DFT results

tetragonal Ti$_{4}$WCo$_{5}$ [P4/mmm, no. 123] by PBEsol => mass per unit volume 8.839 g/cm3, mean distance to the closest neighbouring atom 2.514 Å, a 2.831 Å, unit-cell edge length c 15.70 Å, ⟨d⟩ from the W site to its 14 NNs 2.781 Å
triclinic SnO$_{2}$ [P1, no. 1] by r2SCAN => mass per unit volume 3.035 g/cm3, mean distance to the closest neighbouring atom 1.941 Å, a 5.788 Å, unit cell dimension b 8.307 Å, unit-cell edge length c 8.353 Å, ⟨d⟩ from the Sn site to its 4 NNs 1.946 Å [experiment: SnO2 (P42/mnm): density = 7 g/cm³ (288 to 298 K)]
monoclinic ScVO$_{4}$ [C2/m, no. 12] by r2SCAN => mass per unit volume 3.490 g/cm3, mean distance to the closest neighbouring atom 1.817 Å, a 12.41 Å, unit cell dimension b 3.727 Å, unit-cell edge length c 6.850 Å, ∠(a, c) of the conventional cell 106.2 ° [experiment: ScVO4 (I41/amd): density = 3600 kg/m³, or 3.6 g/cm³]
cubic Zn$_{4}$Te$_{3}$O [P-43m, no. 215] by r2SCAN => mass per unit volume 5.847 g/cm3, mean distance to the closest neighbouring atom 2.289 Å, a 5.724 Å, mean distance between the Zn site and its first-shell neighbors 2.078 Å
monoclinic InGaPSb [Cm, no. 8] by r2SCAN => mass per unit volume 5.161 g/cm3, mean distance to the closest neighbouring atom 2.506 Å, a 14.14 Å, unit cell dimension b 4.236 Å, unit-cell edge length c 7.357 Å, ∠(a, c) of the conventional cell 99.95 °
monoclinic YSc$_{3}$Al$_{4}$Ge$_{4}$ [Cm, no. 8] by r2SCAN => mass per unit volume 4.651 g/cm3, mean distance to the closest neighbouring atom 2.697 Å, a 7.893 Å, unit cell dimension b 11.16 Å, unit-cell edge length c 5.415 Å, ∠(a, c) of the conventional cell 111.4 °
rhombohedral ZrTiSb$_{2}$ [R-3m, no. 166] by r2SCAN => mass per unit volume 6.801 g/cm3, mean distance to the closest neighbouring atom 2.830 Å, a 4.043 Å, unit-cell edge length c 19.80 Å, ⟨d⟩ from the Sb site to its 6 NNs 2.860 Å
monoclinic In$_{3}$GaNAs$_{3}$ [Cm, no. 8] by r2SCAN => mass per unit volume 5.793 g/cm3, mean distance to the closest neighbouring atom 2.363 Å, a 13.51 Å, unit cell dimension b 4.020 Å, unit-cell edge length c 7.021 Å, ∠(a, c) of the conventional cell 101.0 °
Sc2GeC [P63/mmc] by PBEsol => mass per unit volume 4.463 g/cm3, mean distance to the closest neighbouring atom 2.429 Å, a 3.281 Å, unit-cell edge length c 13.93 Å, ⟨d⟩ from the C site to its 6 NNs 2.257 Å
Mo3CP2 [R32] by r2SCAN => mass per unit volume 7.637 g/cm3, mean distance to the closest neighbouring atom 2.350 Å, a 5.449 Å, unit-cell edge length c 9.177 Å, mean interatomic distance between phosphorus and its 6 nearest neighbouring atoms 2.402 Å, mean interatomic distance between carbon and its 6 nearest neighbouring atoms 2.332 Å
rhombohedral Nb$_{2}$B [R3m, no. 160] by r2SCAN => mass per unit volume 7.639 g/cm3, mean distance to the closest neighbouring atom 2.389 Å, a 3.022 Å, unit-cell edge length c 32.42 Å, mean distance between the Nb site and its first-shell neighbors 2.825 Å
tetragonal V$_{5}$Cr [P4/mmm, no. 123] by r2SCAN => mass per unit volume 6.587 g/cm3, mean distance to the closest neighbouring atom 2.537 Å, a 2.946 Å, unit-cell edge length c 8.908 Å, mean distance between the V site and its first-shell neighbors 2.710 Å